When LaAuTe2 (P-421m) is calculated with r2SCAN+rVV10, the hole eff. mass (ab plane) is 0.51 m₀ and the c-axis hole mass m_h,c is 0.34 m₀.
When CsAgHgSe2 (Cmme) is calculated with r2SCAN+rVV10, the m_h* along b is 0.39 m₀, the hole effective mass along [100] is 0.96 m₀ and the c-axis hole mass m_h,c is 1.4 m₀.
When Tl2SrSiO4 (Pmn21) is calculated with r2SCAN+rVV10, the hole effective mass along [100] is 0.49 m₀, the c-axis hole mass m_h,c is 0.58 m₀ and the m_h* along b is 2.0 m₀.
When Na3Al2As3 (Cmcm) is calculated with r²SCAN, the c-axis hole mass m_h,c is 0.52 m₀, the hole effective mass along [100] is 1.6 m₀ and the m_h* along b is 2.0 m₀.
When K2TlScCl6 (R3) is calculated with r2SCAN+rVV10, the hole eff. mass (ab plane) is 1.8 m₀ and the c-axis hole mass m_h,c is 5.1 m₀.
When Gd3Fe4CmO12 (Pm) is calculated with r2SCAN+U, the m_h* along b is 4.3 m₀, the hole mass 8° off [101] is 7.0 m₀ and the hole mass 5° off [10−1] is 10 m₀.
We ran r2SCAN+U+rVV10 on CuMn2Br5 (Cm) and found that its m_h at 7° to [001] is 2.0 m₀, its m_h* along b is 3.5 m₀ and its hole mass 7° off the bc-plane normal is 17 m₀.
We ran r2SCAN+rVV10 on SnBr4 (P21/c) and found that its hole mass 9° off [101] is 3.7 m₀, its m_h* along b is 6.4 m₀ and its hole mass 8° off [10−1] is 9.7 m₀.
We ran r2SCAN+rVV10 on Na2ScPuTe4 (P2/m) and found that its hole effective mass along [100] is 0.23 m₀, its m_h* along b is 0.78 m₀ and its out-of-plane hole effective mass (⊥ ab) is 3.0 m₀.
We ran r²SCAN on Nd4Zr3TiO14 (R-3m) and found that its hole eff. mass (ab plane) is 1.8 m₀ and its c-axis hole mass m_h,c is 1.0 m₀.
We ran r²SCAN on NaPdIO6 (P-31c) and found that its hole eff. mass (ab plane) is 5.6 m₀ and its c-axis hole mass m_h,c is 6.2 m₀.
When SrTa2O6 (C2/m) is calculated with r²SCAN, the hole effective mass at 17 degrees from the direction perpendicular to the ab plane is 1.2 m₀, the effective mass of holes at 17° to the a-axis is 1.7 m₀ and the m_h* along b is 13 m₀.